Calculated properties

Ni(NO3)2 (nickel nitrate) (space group #205); r²SCAN+U; theoretical direct band gap deformation potential ∂E_g,dir/∂ln V 1.10 eV; volume scaling exponent of the magnetic moment -0.04; modulus of hydrostatic compression 55.0 GPa
ZnSeO3·H2O (space group P21/c); r²SCAN+rVV10; theoretical direct band gap deformation potential ∂E_g,dir/∂ln V 1.87 eV; modulus of hydrostatic compression 28.8 GPa
Au3ScO6 (space group #2); r2SCAN; theoretical direct band gap deformation potential ∂E_g,dir/∂ln V -7.62 eV; modulus of hydrostatic compression 90.8 GPa
MgHgO2 (space group #166); r2SCAN; theoretical direct band gap deformation potential ∂E_g,dir/∂ln V 1.98 eV; modulus of hydrostatic compression 96.7 GPa
AgCrS2 (silver chromium disulfide) (space group #166); r2SCAN; theoretical direct band gap deformation potential ∂E_g,dir/∂ln V 1.54 eV; volume scaling exponent of the magnetic moment 0.48; modulus of hydrostatic compression 70.7 GPa
Sm3Si2O6Cl5 (space group #12); r2SCAN (remark: 4f levels left out); theoretical direct band gap deformation potential ∂E_g,dir/∂ln V -2.14 eV; modulus of hydrostatic compression 50.0 GPa
C10H18MgN12O6 (space group #2); r²SCAN+rVV10; theoretical direct band gap deformation potential ∂E_g,dir/∂ln V 1.34 eV; modulus of hydrostatic compression 16.1 GPa
La2Ti2O7 (space group C2/m); r2SCAN; theoretical direct band gap deformation potential ∂E_g,dir/∂ln V 0.34 eV; modulus of hydrostatic compression 81.5 GPa
LaYO3 (lanthanum yttrium oxide) (space group #73); r2SCAN; theoretical direct band gap deformation potential ∂E_g,dir/∂ln V -1.58 eV; modulus of hydrostatic compression 134 GPa
LaBO3 (lanthanum borate) (space group #2); r2SCAN; theoretical direct band gap deformation potential ∂E_g,dir/∂ln V -6.55 eV; modulus of hydrostatic compression 76.3 GPa
WMo2Se2S4 (space group #156); r²SCAN+rVV10; theoretical direct band gap deformation potential ∂E_g,dir/∂ln V -1.65 eV; modulus of hydrostatic compression 35.8 GPa
Al5As3Se3 (space group #25); r2SCAN; theoretical direct band gap deformation potential ∂E_g,dir/∂ln V 2.33 eV; modulus of hydrostatic compression 52.3 GPa